| compound | space group | method | net magnetic moment μ [μB/atom] |
|---|---|---|---|
| Cd2ZnAlSi2As5Se | P1 | HSEsol | 0.00 |
| CeV4O12 | I41/acd | r2SCAN meta-GGA | 0.00 |